Calculated properties

InGaPAs (space group Pm) by DFT (PBEsol) -> V/N 23.9 A^3/atom
cesium hexachlorogermanate(111) surface (space group Fm-3m), 17.1 Å thick by PET-MAD-S 1.6 (machine-learned potential) -> E_surf 0.10 J/m2
WMoSe2Te2 (space group P3m1), Nb_W, 1 out of 4 by r2SCAN+D3(BJ) -> unit-cell parameter a 3.443 Å, unit-cell parameter c 13.45 Å, average bond length at the dopant site (6 nearest neighbors) 2.662 Å, ΔV_atom/V_atom 0.430 %
ZnCd3Te2Se2 (space group Cmm2) by r2SCAN+D3(BJ) -> average electron effective mass 0.10 m₀